We ran BEEF-vdW on rev-vdW-DF2 geometries on an ordered monolayer of the carboxylic acid C5H10O2 (R-COOH → RCOO* + H*, R = butyl, H* on a surface anion) on bare AlN(10-10) (4.32 molecules per nm², 2 per cell) (remark: not checked against measurements) and found that its energy change per molecule on reaction of the gas with the uncoated surface (negative if energy is released) is -4.07 eV. We ran r2SCAN+rVV10 on rev-vdW-DF2 geometries on an ordered monolayer of the amine C10H6F17N (R-NH2 → RNH2*, R = 1H,1H,2H,2H-perfluorodecyl) on clean silver (111) surface (2.78 molecules per nm², 1 per cell) (remark: not checked against measurements) and found that its energy change per molecule on reaction of the gas with the uncoated surface (negative if energy is released) is -1.56 eV and its Φ_bare is 4.53 eV. We ran r2SCAN+rVV10 on rev-vdW-DF2 geometries on an ordered monolayer of the phosphonic acid C2H7O3P (R-PO(OH)2 → RPO3H* + H*, R = ethyl, H* on a surface anion) on uncoated rutile-phase TiO2(110) (3.49 molecules per nm², 2 per cell) (remark: not checked against measurements; sensitive to the slab's thickness; protons moved, so the layer isn't quite the equation's product) and found that its energy change per molecule on reaction of the gas with the uncoated surface (negative if energy is released) is -2.71 eV. When an ordered monolayer of the amine C6H7N (R-NH2 → RNH2*, R = phenyl) on bare ZrN(100) (4.77 molecules per nm², 2 per cell) is calculated with rev-vdW-DF2 (remark: not checked against measurements), the energy change per molecule on reaction of the gas with the uncoated surface (negative if energy is released) is -1.05 eV, the SAM formation energy per area vs the unfunctionalized surface and gas-phase precursor (favorable when negative) is -5.0 eV/nm² and the Φ_bare is 2.73 eV. We ran optB88-vdW on rev-vdW-DF2 geometries on an ordered monolayer of the phosphonic acid C10H6F17O3P (R-PO(OH)2 → RPO3H* + H*, R = 1H,1H,2H,2H-perfluorodecyl, H* on a surface anion) on uncoated rutile-phase GeO2(110) (2.8 molecules per nm², 1 per cell) (remark: not checked against measurements; sensitive to the slab's thickness) and found that its energy change per molecule on reaction of the gas with the uncoated surface (negative if energy is released) is -4.16 eV. When an ordered monolayer of the phosphonic acid C11H26NO3P (R-PO(OH)2 → RPO3H* + H*, R = 11-aminoundecyl, H* on a surface anion) on clean α-Al2O3(0001) surface (2.56 molecules per nm², 1 per cell) is calculated with rev-vdW-DF2 (remark: not checked against measurements; protons moved, so the layer isn't quite the equation's product; includes a rearrangement of the surface), the energy change per molecule on reaction of the gas with the uncoated surface (negative if energy is released) is -5.15 eV and the SAM formation energy per area vs the unfunctionalized surface and gas-phase precursor (favorable when negative) is -13.2 eV/nm². When an ordered monolayer of the phosphonic acid C8H19O3P (R-PO(OH)2 → RPO3H* + ½ H2, R = octyl) on clean rhenium (0001) surface (5.08 molecules per nm², 1 per cell) is calculated with optB88-vdW on rev-vdW-DF2 geometries (remark: not checked against measurements), the energy change per molecule on reaction of the gas with the uncoated surface (negative if energy is released) is -3.23 eV. We ran r2SCAN+rVV10 on rev-vdW-DF2 geometries on an ordered monolayer of the phosphonic acid C11H23O3P (R-PO(OH)2 → RPO3H* + H*, R = undec-10-enyl, H* on a surface anion) on pristine GaN(10-10) (4.06 molecules per nm², 2 per cell) (remark: not checked against measurements; protons moved, so the layer isn't quite the equation's product) and found that its energy change per molecule on reaction of the gas with the uncoated surface (negative if energy is released) is -5.42 eV. We ran r2SCAN+rVV10 on rev-vdW-DF2 geometries on an ordered monolayer of the sulfonic acid C18H38O3S (R-SO3H → RSO3* + H*, R = octadecyl, H* on a surface anion) on uncoated rutile-phase SnO2(110) (2.33 molecules per nm², 1 per cell) (remark: not checked against measurements; sensitive to the slab's thickness) and found that its energy change per molecule on reaction of the gas with the uncoated surface (negative if energy is released) is -4.77 eV. When an ordered monolayer of the phosphonic acid C8H19O3P (R-PO(OH)2 → RPO3H* + ½ H2, R = octyl) on clean copper (110) surface (3.19 molecules per nm², 2 per cell) is calculated with BEEF-vdW on rev-vdW-DF2 geometries (remark: not checked against measurements; a thicker slab binds a little more weakly), the energy change per molecule on reaction of the gas with the uncoated surface (negative if energy is released) is -1.80 eV.